First-principles data

r2SCAN-L run on BaAu2SiSe4 in I222 finished: directional harmonic mean hole mass ⟨1/m_h*⟩⁻¹ = 0.543 m_e
HSE06+D3 run on In2Ga2Se3Te in Pm finished: atomic volume = 29 Å3/atom
DFT (PBEsol) run on KCN6O2 in P-1, (010) surface, 12.1 Å film finished: ionization potential = 6.4 eV
HISS run on orthorhombic Cu2SiS3(100) in Imm2, orthorhombic, slab thickness = 10.9 Å finished: computed VBM–CBM gap = 2.1 eV; vs experiment: bulk Cu2SiS3 (phase not stated): band gap 2.56 eV
rVV10 run on orthorhombic tantalum arsenide TaAs in Cmcm, orthorhombic finished: computed VBM–CBM gap = 0.0 eV
MACE-MPA-0 (machine-learned potential) run on tetragonal ZrTiGe2O8 in I-4, tetragonal finished: compression modulus = 189 GPa
DFT (PBEsol) run on trigonal lithium gallium lead oxide LiGaPb2O6(10-10) in P-31m, trigonal, slab thickness = 4.7 Å finished: E_vac − E_CBM = 5.7 eV
DFT (PBEsol) run on InGeTe2 in R-3m, (11-20) surface, 6.4 Å film finished: work function Φ = 4.6 eV
rev-vdW-DF2 run on hexagonal Mg-Zn-In compound Mg6ZnIn2(10-10) in P-62m, hexagonal, slab thickness = 21.0 Å (remark: doubtful: it includes the strain energy of another functional's geometry) finished: surface formation energy = 0.7 J/m2
DFT (r2SCAN) run on tetragonal Rb5NaO2Te in P4/mmm, tetragonal, neutral point defect Va_Rb (14-fold site), simulation box of 36 atoms finished: largest displacement magnitude among host-lattice atoms = 0.248 Å
SOGGA run on rhombohedral Pd-Au-Zn compound PdAu8Zn6(0001) in R-3, rhombohedral, slab thickness = 10.6 Å (remark: doubtful: it includes the strain energy of another functional's geometry) finished: surface formation energy = 0.9 J/m2
DFT (r2SCAN) run on Ti2Co3Ga in P-3m1, (10-10) surface, 10.6 Å film (remark: doubtful) finished: mean density of states in a window of roughly ±0.2 eV centred on E_F = 0.438 states/eV per atom, spin polarisation in the vicinity of the Fermi level = 47.81 %, largest single-site spin moment (m_max) = 1.543 μB
HISS+SOC run on monoclinic lithium calcium iodide Li2CaI4(010) in C2/m, monoclinic, slab thickness = 11.4 Å finished: E_vac − E_CBM = 2.1 eV
DFT (PBEsol) run on Sc4FeCo3 in I4/mmm finished: C33 = 245.7 GPa, C44 = 56.26 GPa, VRH Poisson's ratio = 0.287, aggregate compressional wave velocity V_P = 6.095 km/s, v_t (polycrystal) = 3.331 km/s, Debye temperature derived from elastic moduli = 454.1 K
DFT (PBEsol) run on indium sulfide InS, point defect Ge_In in a sheet, 1 in every 18 substituted finished: substitution energy = 1.4 eV
TM run on monoclinic lanthanum scandium palladium germanide LaScPd10Ge4 in C2/m, monoclinic finished: computed VBM–CBM gap = 0.0 eV